First-principles data

## SrAg₂SnS₃Se (P1, No. 1)
HSE results
computed band gap: 1.06 eV

## K2NiF4-type calcium orthosilicate (I4/mmm, No. 139)
HSE results
computed band gap: 6.10 eV

## CdMgSeTe (Pmn21)
WC results
computed band gap: 0.91 eV

## Sc₂Ni₆B (Fm3̄m, No. 225), ε = +2.4% along [110], all other strain components zero
HSE12s results
computed band gap: 0.00 eV

## InGa₃P₄ (P3m1, No. 156), (101̄0) biaxial strain, ε∥ = -3%, ε⊥ = 0
GLLB-SC results
computed band gap: 1.46 eV

## Li₃BiO₄ (I4̄3m, No. 217)
r²SCAN results
computed band gap: 1.66 eV

## Mg₃NbAu₄ (P4/mmm, No. 123)
LDA results
computed band gap: 0.00 eV

## vanadium trifluoride (Pm3̄m, No. 221), AFM ↑↑↓↓
LDA results
computed band gap: 0.00 eV